Simulation summary

Within EAM (force field), Fe₄CoPtNi₂ (P4mm, No. 99) (remark: doubtful: it relaxed to a cell whose proportions differ from the given one's by over 8%; without LO-TO splitting) is found to have a highest optical phonon frequency at Γ of 281 1/cm.
Within PBE, WTiO₄ (Cmmm, No. 65) (+3% uniaxial strain parallel to [010]) is found to have a largest O–ligand distance in the first coordination shell of 2.093 angstrom and an average Poisson strain of -0.455 %.
Within PBE, W₂MoGe₃Si₃ (Cm, No. 8) is found to have a V/N of 14.5 Å^3/atom.
InGa₂AlSe₄ (P3m1, No. 156) was studied in PBE+D3(BJ), where its electron band mass equals 0.12 mₑ.
Within PBE, MgLiP (P-62m, No. 189) (remark: doubtful) is found to have an electron band mass of 0.30 mₑ.
Within LDA, Cd₆S₃Se₂Te (Cm, No. 8) (+0.5% uniaxial strain parallel to [100]) (remark: doubtful: the gap is so narrow that the bands may be inverted) is found to have an electron band mass of 0.06 mₑ.
B2 FeCo (Pm-3m) was studied in PBEsol, where its formation enthalpy equals -0.03 eV atom⁻¹.
Within r²SCAN+rVV10, wurtzite GeC (P63mc) (started as wurtzite) is found to have a formation enthalpy of 0.33 eV atom⁻¹.
Within SevenNet-0+D3(BJ) (machine-learned potential), Al₂PAs (R3m, No. 160) is found to have a bulk elastic modulus of 87 GPa.
TaNb₅C₂N₄ (C2/m, No. 12) ((010) in-plane biaxial strain of +1.6%) was studied in r2SCAN, where its largest C–ligand distance in the first coordination shell equals 2.191 angstrom and its lattice strain Δd/d0 of the (010) planes equals -1.167 %.
CsCNS (Pnma, No. 62) (shear strain of +2.4% between the [010] and [001] directions) was studied in PBEsol, where its minimum optical phonon frequency ω_min at the Γ point (imaginary modes negative) equals 28.72 1/cm, its one-third of the trace of the high-frequency dielectric tensor equals 2.927 and its long-wavelength refractive index n∞ averaged over polarisation directions equals 1.711.
A 2D sheet of BN (biaxial in-plane strain ε = +0.8%) was studied in r2SCAN, where its minimum optical phonon frequency ω_min at the Γ point (imaginary modes negative) equals 831.0 1/cm.
Within PBEsol, ZrTiGe₂ (Pmmn, No. 59) is found to have a largest Ge–ligand distance in the first coordination shell of 2.908 angstrom.
Within rev-vdW-DF2, Re₂S₂SeTe (P3m1, No. 156) is found to have a N(E) within ~0.2 eV of EF of 0.804 states/eV per atom.
Mg₃SeTe₂ (P-3m1, No. 164) was studied in PBEsol, where its mass per unit volume equals 4.720 g/cm³, its mean distance to the closest neighbouring atom equals 2.859 angstrom, its unit cell dimension a equals 4.072 angstrom, its c lattice constant equals 9.974 angstrom and its ⟨dNN⟩ (Mg site, 6-fold coordination) equals 2.881 angstrom.
Within MEAM (force field), NiCu₃ (R-3m, No. 166) ((0001) in-plane biaxial strain of -2%) is found to have a ΔE vs. the undeformed cell of 10.00 meV per atom and a mean biaxial stress (tension positive) of -7.368 GPa.
Within WC, CuRuSeTe (R3m, No. 160) is found to have a N(E) within ~0.2 eV of EF of 0.498 states/eV per atom and an average Fermi velocity of 4.203 10⁵ m/s.
Within HSE06@PBE, SnGeSiO6 (P2) is found to have a calculated energy gap of 4.94 eV.
Within PBE, matlockite-type BiOI (remark: doubtful: it includes the strain energy of another functional's geometry) is found to have a formation enthalpy of -1.01 eV atom⁻¹.
In experiments on Ta2O5 (phase not stated), the band gap is 4.0 eV. Within HSE06@PBE, Ta₂O₅ (I4/mmm, No. 139) is found to have a calculated energy gap of 3.50 eV.
Within r2SCAN, GeAl₂SiO₆ (P-6m2, No. 187) (under 3 GPa) is found to have a N(E) within ~0.2 eV of EF of 0.156 states/eV per atom.
LiH (P6₃/mmc, No. 194) was studied in GW (G0W0 from PBEsol), where its calculated Eg (direct) equals 5.065 eV.
La₄Se₃S₂O₂ (Amm2, No. 38) was studied in PBE, where its electron band mass equals 0.42 mₑ.
K₂BaMgP₂O₈ (P-3m1, No. 164) ((0001) in-plane biaxial strain of -1%) was studied in r2SCAN, where its V/N equals 12.9 Å^3/atom.